Computed values

According to r²SCAN shifted to the HSE06 gap, BaBi$_2$O$_6$ in P$\bar{3}$1m has a refractive index at 589 nm (E ⊥ c) of 2.10 and a RI at 589 nm (along c) of 2.03.

As measured, BaCuSiTe3 (monoclinic) has a band gap of 1.65 eV. At the HSE level, BaCuSiTe$_3$ in Pc shows a theoretical E$_{gap}$ of 2.15 eV.

According to r²SCAN, Fe$_2$Ir$_9$Rh in P4/mmm has an abs(m$_{spin}$) on Fe (SOC) of 3.21 Bohr magnetons.

At the r²SCAN level, HfNbBi in C2/m shows a volume per atom of 23.6 A^3/atom.

Experiment gives Ca2FeO6Re (P21/c) a band gap of 0.05 eV (monoclinic double perovskite, approximate, below 150 K, photoelectron spectroscopy). According to HSE, Ca$_2$FeO$_6$Re in P2$_1$/c has a theoretical E$_{gap}$ of 0.85 eV.

According to r²SCAN+rVV10, B$_4$Ba$_7$Se$_{13}$ in C2/c has a G-modulus of 18.2 GPa, an E of 46.1 GPa, a transverse contraction ratio of 0.27, a density of 4.89 g/cm3, a bulk modulus (K) of 33.1 GPa and an A$_U$ of 0.15.

According to r²SCAN, CsCl-type AlGd has a plasma frequency of 3.15 eV, a v$_F$,rms of 6.68 ×10⁵ m/s and a ρλ of 34.9 ×10⁻¹⁶ Ω m².

According to HSE, KNaCoCl4 in P21/m has a max abs(m) in Co atomic spheres of 2.58 Bohr magnetons.

At the r²SCAN + SOC level, Ba$_2$P$_2$Si in P2$_1$/c shows a r2SCAN band gap with spin-orbit coupling of 0.55 eV.

According to r²SCAN+rVV10, C7H8BrCuNO in P-1 has a mean net atomic charge of N from Bader analysis of -1.33 e, a mean net atomic charge of H from Bader analysis of 0.07 e, a mean net atomic charge of Cu from Bader analysis of 1.04 e, a mean net atomic charge of C from Bader analysis of 0.21 e, a mean net atomic charge of O from Bader analysis of -1.12 e and a mean net atomic charge of Br from Bader analysis of -0.59 e.

According to r²SCAN+rVV10, C$_{13}$H$_{15}$N$_3$O$_5$ in P$\bar{1}$ has a formation energy from the elements of -0.38 eV per atom.

At the r²SCAN level, BrCl$_3$Na$_4$O$_{12}$ in R3 shows a theoretical E$_{gap}$ of 5.57 eV.

At the r²SCAN+rVV10 level, ordered PtTe$_{0.5}$Se$_{0.5}$ in R3m shows a real part of the relative permittivity at 633 nm of 2.5 and an ε$_2$ at 633 nm of 23.

At the r²SCAN level, MnPtSb in F$\bar{4}$3m shows a plasma frequency of 5.31 eV, a v$_F$,rms of 8.43 ×10⁵ m/s, a ρλ of 15.2 ×10⁻¹⁶ Ω m² and a current spin polarisation P of 76 %.

At the r²SCAN+rVV10 level, Hg2TcBr8 in C2/m shows a volume per atom of 30.3 A^3/atom.

According to r²SCAN, AgSnTm in P6$_3$mc has an electronic density of states at the Fermi level N(E$_F$) of 0.13 per eV per atom.